Calculated properties

When calcium bismuth ruthenium oxide (CaBi2RuO6) (R3) is calculated with PBEsol+DMFT, the largest long-lived d-shell local moment in the paramagnetic state is 1.707 μB and the largest instantaneous d-electron local moment is 2.046 μB.
We ran PBEsol+DMFT on hafnium tantalum niobium nitride (Hf4Ta3NbN4) (I4mm) and found that its largest long-lived d-shell local moment in the paramagnetic state is 0.098 μB, its largest instantaneous d-electron local moment is 1.697 μB and its mass enhancement factor is 1.018.
When Ga_{Fe} in L12 Fe3Ge (1 in 24) is calculated with PBEsol+DMFT, the largest long-lived d-shell local moment in the paramagnetic state is 1.756 μB and the largest instantaneous d-electron local moment is 2.283 μB.
We ran PBEsol+DMFT on a (001)-oriented surface of manganese silicide (MnSi2) (I4/mmm) (3.7 Å film) and found that its largest long-lived d-shell local moment in the paramagnetic state is 2.122 μB and its largest instantaneous d-electron local moment is 2.643 μB.
When Sc_{Ga} (2-fold site) in intermetallic FeGa3 (P42/mnm) (1 in 24) is calculated with PBEsol+DMFT, the largest long-lived d-shell local moment in the paramagnetic state is 0.094 μB and the largest instantaneous d-electron local moment is 1.695 μB.
We ran PBEsol+DMFT on Mn substituting for Cr in La2CrAl3 (P63/mmc) (1 in 6) and found that its largest long-lived d-shell local moment in the paramagnetic state is 4.066 μB and its largest instantaneous d-electron local moment is 4.201 μB.
When intermetallic RuRh2Co (P4/mmm) is calculated with PBEsol+DMFT, the largest long-lived d-shell local moment in the paramagnetic state is 0.861 μB, the largest instantaneous d-electron local moment is 1.682 μB and the mass enhancement factor is 1.753.
We ran PBEsol+DMFT on B_{Fe}[0] in iron aluminum boride (FeAl2B2) (P4/mbm) (40-atom cell) and found that its largest long-lived d-shell local moment in the paramagnetic state is 0.296 μB and its largest instantaneous d-electron local moment is 1.655 μB.